First-principles data

We ran WC on Al$_3$CoTi$_2$ (P4/mmm, tetragonal) and found that its DOS near E$_F$ (about ±0.2 eV) is 0.785 states/eV per atom.
We ran r²SCAN on Si5C3 (Amm2) (at 12 GPa) and found that its DOS near E$_F$ (about ±0.2 eV) is 0.251 states/eV per atom.
We ran HSE on AuBa$_2$FeN (P4/mmm, tetragonal) and found that its DOS near E$_F$ (about ±0.2 eV) is 0.409 states/eV per atom, its degree of spin polarisation around E$_F$ is -25.21 %, its G$_{VRH}$ is 26.95 GPa, its E$_{Hill}$ is 68.76 GPa, its elastic constant C$_{11}$ is 87.45 GPa and its elastic constant C$_{12}$ is 26.35 GPa.
We ran WC on L12 Ni$_3$Sn (+0.8% strain applied along the [001] axis) and found that its DOS near E$_F$ (about ±0.2 eV) is 0.696 states/eV per atom and its Fermi-surface average of v$_F$ is 1.465 10⁵ m/s.
We ran WC on Au$_3$La$_4$Zn (P4/mmm, tetragonal) (pressure: 8 GPa) and found that its DOS near E$_F$ (about ±0.2 eV) is 0.840 states/eV per atom.
When Ru$_4$V$_3$Zr (P4/mmm, tetragonal) is calculated with HSE, the DOS near E$_F$ (about ±0.2 eV) is 0.301 states/eV per atom, the degree of spin polarisation around E$_F$ is 53.35 % and the largest on-site spin moment is 2.099 μ_B.
When AgCu$_3$Pd$_2$ (P4/mmm, tetragonal) is calculated with r²SCAN, the DOS near E$_F$ (about ±0.2 eV) is 0.228 states/eV per atom.
When Hf$_5$In (P4/mmm, tetragonal) is calculated with r²SCAN+SOC, the DOS near E$_F$ (about ±0.2 eV) is 1.030 states/eV per atom.
When MgYZn$_4$ (Immm, orthorhombic) is calculated with LDA, the DOS near E$_F$ (about ±0.2 eV) is 0.460 states/eV per atom.
When CaGaSrZn (Amm2, orthorhombic) is calculated with HISS, the DOS near E$_F$ (about ±0.2 eV) is 0.559 states/eV per atom and the Fermi-surface average of v$_F$ is 4.901 10⁵ m/s.
We ran r²SCAN on erbium iron silicide (ErFe2Si2) (I4/mmm) (biaxially strained by +2% in the (001) plane, cell otherwise fixed) (remark: doubtful) and found that its DOS near E$_F$ (about ±0.2 eV) is 0.913 states/eV per atom, its elastic strain energy is 10.38 meV per atom and its direction-averaged in-plane stress σ$_{ip}$ (positive for tension) is 6.216 GPa.
We ran r²SCAN on B19 VPt (Pmma) (+1.5% uniaxial strain along [001]) and found that its DOS near E$_F$ (about ±0.2 eV) is 0.986 states/eV per atom, its Fermi-surface average of v$_F$ is 3.240 10⁵ m/s, its elastic strain energy is 3.129 meV per atom and its axial stress under uniaxial loading (tensile positive) is 4.762 GPa.
We ran MS-B86bl on Hf$_4$InMgN$_2$ (P$\bar{6}$m2, hexagonal) and found that its DOS near E$_F$ (about ±0.2 eV) is 0.405 states/eV per atom.
When Bi$_3$Ga$_3$InP (Pmm2, orthorhombic) is calculated with vdW-DF3-opt1, the DOS near E$_F$ (about ±0.2 eV) is 0.170 states/eV per atom.
When SScZr (P4/nmm, tetragonal) is calculated with PBEsol+SOC (remark: doubtful: the cell may not be fully relaxed), the DOS near E$_F$ (about ±0.2 eV) is 0.705 states/eV per atom.
When Ga$_2$Pd$_2$YZn (P$\bar{3}$m1, trigonal) is calculated with optB88-vdW, the DOS near E$_F$ (about ±0.2 eV) is 0.444 states/eV per atom.